Calculated properties

rev-vdW-DF2 on r2SCAN+rVV10 geometries gives the reaction Si-CH3 + H2S → Si-SH + CH4 of one molecule with one Si-CH3 bond in amorphous hydrogenated silicon carbonitride (a-SiCN:H) containing 39 at.% hydrogen (Si$_{36}$N$_{22}$C$_{28}$H$_{54}$ model) (minimum over the sampled bonds of this type) (remark: barely checked against measurements; the glass is a bond-switching model; probably about 0.2 eV too low, to judge by coupled cluster on molecules; a higher saddle may lie on the way) an E(TS) − E(free molecule) − E(empty glass) of 1.25 eV.
r2SCAN+rVV10 gives the reaction C-H* + RuO4 → C-(RuO4·H)* at a full inhibitor layer of octylphosphonic acid (bound by OctPO3H2 + OH* → PC8H18O3* + H2O; 0.7 per nm²) on methylated a-SiO$_{2}$ slab modeling SiOCH, bearing 2.8 Si-CH$_{3}$ groups and 1.4 OH groups per nm² (1.45 nm² supercell) (remark: not checked against measurements; an unconfirmed saddle; one patch of a glass that a learned potential made; the slab may have a lower form) a transition-state energy referenced to the reactants at infinite separation of 0.73 eV, an activation barrier from the adsorbed state of 1.24 eV and a ΔE$_{TS}$, inhibited minus uninhibited surface, each at its best site of -0.05 eV.